Calculated properties

Calculations on potassium calcium triiodide (KCaI₃) (space group R3̄) with PBEsol yield a low-frequency dielectric constant of 6.0.

Calculations on 2H-silver aluminium oxide with PBEsol yield a VRH shear modulus G of 63.64 GPa, a VRH Young's modulus of 169.9 GPa, a relative energy vs. the R3̄m polymorph of 0.02 meV/atom and a polycrystalline Poisson's ratio ν (Hill average) of 0.335.

Calculations on BaSeI (space group Immm) with PET-MAD-S 1.6 (machine-learned potential) (remark: without LO-TO splitting) yield a maximum zone-center phonon frequency (no LO-TO splitting) of 277 cm-1.

With HSE06, we obtain for Ta₂Al₃Si (space group Fmmm) a K_0 of 115 GPa.